First-principles data

formula & space group & functional & interband part of Im ε(ω) at a photon energy of 3 eV & interband part of Im ε(ω) at a photon energy of 5 eV \\
\hline
titanium aluminum carbide 312 & #194 & r²SCAN & 17 & 11 \\